DFT results

Within r²SCAN+SOC, orthorhombic C₂Cu₂LuY in Fmmm is found to have an energy of mixing from YCuC and LuCuC in the P42/mmc structure of 3.730 meV/atom.